transition-state theory on rev-vdW-DF2//r²SCAN+rVV10 (no better than guessing on published processes) run on bare Mo(110) versus α-cristobalite SiO2(101) with 4.9 single silanols per nm², initial uptake of MoCl5 after the inhibitor aniline (100 Pa; a layer with a one-molecule gap in each cell wherever it stays), precursor partial pressure 10 Pa (remark: this method missed its lab check on sticking probabilities; first steps on ideal surfaces, not a film's selectivity; this approach missed its lab check on selectivity; uptake on Mo(110) may be too high; uptake on hydroxylated cristobalite may be too high) finished: log10 of the uptake rate on Mo(110) over that on hydroxylated cristobalite (250 °C) = 0.0, log10 of the uptake rate on Mo(110) over that on hydroxylated cristobalite (400 °C) = 0.2, log10 of the uptake rate on Mo(110) over that on hydroxylated cristobalite (550 °C) = 0.8
HSE06 on r²SCAN+rVV10 geometries run on polar orthorhombic (Pca21) ZrO2 with Te on 6.25% of the cation sites, stress-free, one quasi-random Zr30Te2O64 cell, uniform polarization reversal through the tetragonal structure finished: calculated band gap (at the transition state) = 4.50 eV
transition-state theory with Eckart tunneling on PW6B95-D3(BJ)//ωB97X-D3(BJ) run on abstraction reaction InCl₃ + CH₃ → InCl₂ + CH₃Cl in the gas phase finished: log10 of the rate constant in cm³ molecule⁻¹ s⁻¹ (100 °C, high-pressure limit) = -16.9, log10 of the rate constant in cm³ molecule⁻¹ s⁻¹ (200 °C, high-pressure limit) = -15.8, log10 of the rate constant in cm³ molecule⁻¹ s⁻¹ (300 °C, high-pressure limit) = -15.1, log10 of the rate constant in cm³ molecule⁻¹ s⁻¹ (400 °C, high-pressure limit) = -14.5
transition-state theory with Eckart tunneling on PBE0-D3(BJ)//ωB97X-D3(BJ) run on the gas-phase ligand exchange TiI4 + Al(C2H5)3 → Ti(C2H5)I3 + Al(C2H5)2I (remark: not checked against measurements; overstated, as the saddle lies below the reactants) finished: log10 of the rate constant in cm³ molecule⁻¹ s⁻¹ (100 °C, high-pressure limit) = -14.5, log10 of the rate constant in cm³ molecule⁻¹ s⁻¹ (200 °C, high-pressure limit) = -14.7, log10 of the rate constant in cm³ molecule⁻¹ s⁻¹ (300 °C, high-pressure limit) = -14.9, log10 of the rate constant in cm³ molecule⁻¹ s⁻¹ (400 °C, high-pressure limit) = -14.9
transition-state theory on PBEsol with r²SCAN+rVV10's prefactor run on single chlorine atom on the (0001) face of ruthenium (remark: the same calculation in r2SCAN+rVV10 missed its lab check on barriers) finished: rate per path of hopping in the easiest direction (25 °C) = 2.2e+08 s⁻¹, rate per path of hopping in the easiest direction (100 °C) = 1.5e+09 s⁻¹, rate per path of hopping in the easiest direction (250 °C) = 1.4e+10 s⁻¹, rate per path of hopping in the easiest direction (400 °C) = 4.9e+10 s⁻¹
HSE06+rVV10 on r²SCAN+rVV10 geometries run on single Y atom on freestanding monolayer 1H-MoS₂ with one Mo and its six coordinating S atoms removed (remark: the same calculation in r2SCAN+rVV10 missed its lab check; the empty opening is metastable) finished: binding energy (at its deepest site, against the free atom, positive if bound) = 8.16 eV, energy relative to the free atom (at the transition state for passing through) = -7.26 eV, energy relative to an adatom on the pristine sheet (at its deepest site) = -5.57 eV, energy relative to an adatom on the pristine sheet (at the transition state for passing through) = -4.67 eV
r²SCAN run on wz-AlN:Ca,Ti with 16.7% Ca and 16.7% Ti as percentages of all cation sites, (0001) thin film under -3% biaxial strain, one quasirandom Al₃₂Ca₈Ti₈N₄₈ supercell (remark: not checked against measurements) finished: longitudinal sound speed along c at open circuit = 9.51 km/s
r²SCAN+rVV10//rev-vdW-DF2 run on the reaction Me-amd* → CH3CNCH3* + CH3N* on Al/Sc-terminated Al3Sc(111), Me-amd: N,N'-dimethylacetamidinate (remark: not checked against measurements) finished: reaction energy (each species adsorbed separately) = -1.03 eV
scalar-relativistic CCSD(T) run on isolated system of one neutral bromine atom and one neutral iridium atom, lowest-energy electronic solution found, vs. two non-interacting atoms (remark: not checked against measurements; lacks spin-orbit coupling, which matters here) finished: interaction energy (1.1 Å apart) = 135.0 eV, interaction energy (1.2 Å apart) = 83.68 eV, interaction energy (1.3 Å apart) = 51.61 eV, interaction energy (1.4 Å apart) = 31.27 eV, interaction energy (1.5 Å apart) = 18.25 eV, interaction energy (1.6 Å apart) = 9.912 eV
rev-vdW-DF2//r²SCAN+rVV10 run on Si(111) capped by a monolayer of H, one on each topmost Si, etch step (*Si)SiF3 + H2O2(g) → *Si(OH) + SiF3(OH)(g) (H2O2 breaking the last Si-Si back bond; once the site has reacted with 2 HF), lateral cell area of 1.15 nm² (remark: r2SCAN+rVV10 missed its lab check on barriers; a lower path may exist) finished: activation barrier (from the adsorbed state) = 0.63 eV, transition-state energy (relative to the separated reactants) = 0.37 eV, reverse barrier (from the adsorbed products) = 5.69 eV, overall barrier (largest rise from any state to a later one, desorption included) = 0.63 eV
GGA-PBEsol run on theta-CuAl₂ [I4/mcm, No. 140], Cd(Al) defect (remark: not checked against measurements) finished: change in formation energy at a hydrostatic volume change of -1.5% = 53 meV, change in formation energy at a hydrostatic volume change of +1.5% = -51 meV, change in formation energy at -2% biaxial strain in the (001) plane = 128 meV, change in formation energy at +2% biaxial strain in the (001) plane = -136 meV, change in formation energy at -1% strain under uniaxial stress along [100] = 21 meV, change in formation energy at +1% strain under uniaxial stress along [100] = -23 meV
ωB97M-V//ωB97X-D3(BJ) run on the gas-phase ion-pair formation e⁻ + AlMe(SiH3) → AlMe⁺ + SiH3⁻ + e⁻ (remark: not checked against measurements) finished: thermochemical threshold energy at 0 K = 7.61 eV
LAK on r²SCAN geometries run on amorphous multicomponent oxide with In, Ga and Zn cations in a mole ratio of 4:2:3, H atom (neighbours In at 1.87 Å (which has 5 O), In at 1.93 Å (5 O); nearest O at 2.35 and 2.52 Å) at interstitial H (charge -1; as H on metal; nearest metals In at 1.9 Å, In at 1.9 Å, Ga at 2.8 Å, Ga at 2.9 Å and In at 3.2 Å) (remark: such values missed their lab check, which had only other elements; a learned potential made the glass; usually not the lowest form at this charge) finished: quadrupole coupling C_Q of ²H = 0.074 MHz, field-gradient asymmetry η = 0.06
r²SCAN+rVV10 run on LiF(100), ligand transfer F* + Al(CH3)3 → CH3* + AlF(CH3)2, which hands CH3 to a top Li atom (originally bonded to 5 F), 1.18 nm² cell finished: zero-point correction to the adsorption energy before reaction = 0.01 eV
HSE06 on r²SCAN geometries run on amorphous In-Ga-Zn oxide (In:Ga:Zn = 5:1:6), Zn atom (bonded to 4 O and 1 H; to 5 O without the defect; 1.96 Å from the defect) at an O vacancy holding one H (charge +1; as H on metal; the missing O was bonded to 1 In, 1 Ga and 2 Zn; nearest metals Ga at 1.8 Å, Zn at 2.0 Å, In at 2.1 Å, Zn at 2.7 Å and Zn at 3.0 Å) (remark: such values missed their lab check; a learned potential made the glass) finished: quadrupole coupling C_Q of ⁶⁷Zn = -13.0 MHz
r²SCAN molecular dynamics run on bare m-HfO₂(1̄11) surface, one impact of a neutral 25 eV H atom, incident along the normal, on a line that passes 0.80 Å from O 1.2 Å below the top and 1.59 Å from Hf 1.2 Å below the top, slab at 0 K (remark: not checked against measurements; the slab is thin for this impact; one trajectory, not a mean) finished: exit angle of the transmitted H (from the normal) = 48 degrees, scattering angle of the transmitted H (from its incident direction) = 48 degrees